Computed values

r²SCAN predicts that Ge1 Mg4 Rh1 (C2/c) has a cell volume per atom of 20.6 Å3/atom.
r²SCAN gives Co2 Hf1 Ir2 Ti1 Zn2 (P-4m2) a stiffness matrix element C11 of 306 GPa, a stiffness matrix element C12 of 92.9 GPa, a stiffness matrix element C13 of 150 GPa, a stiffness matrix element C33 of 268 GPa, a stiffness matrix element C44 of 106 GPa and a stiffness matrix element C66 of 25.9 GPa.
r²SCAN gives Co1 Cu1 Mn1 Zn1 (F-43m) a Mn-3d N(E_F) per eV per Mn atom of 0.30, a Co-3d N(E_F) per eV per Co atom of 0.24, a Cu-3d N(E_F) per eV per Cu atom of 0.062 and a Zn-3d N(E_F) per eV per Zn atom of 0.011.
r²SCAN+U predicts that coffinite (uranium(IV) silicate) has a density of 7.14 g cm⁻³. When it is measured, the density is 7.155 g/cm³ (coffinite (zircon type), 298 K, X-ray diffraction).
r²SCAN gives Ag5 Au6 Zn1 (C2/m) a mean Bader effective charge Q_B of Ag of 0.14 e, a mean Bader effective charge Q_B of Au of -0.21 e and a mean Bader effective charge Q_B of Zn of 0.54 e.
r²SCAN gives TiV2Mo2 (Cmcm) (remark: metallic, and in good metals electrons carry most of the heat) a bulk/shear modulus ratio of 4.41, a longitudinal wave velocity of 5.75 km/s, a v_t of 2.40 km/s, a mean sound velocity v_m of 2.71 km/s, a T_D of 330 K and a theoretical minimum κ_L of 0.98 W/(m K).
r²SCAN gives Mn3 Si1 V2 (Cmmm) an average Bader volume per V atom of 11.5 Å3, an average Bader volume per Mn atom of 13.4 Å3 and an average Bader volume per Si atom of 16.6 Å3.
r²SCAN+U predicts that Ni3Co2Sb(PO4)6 (P1) has a cell volume per atom of 12.0 Å3/atom.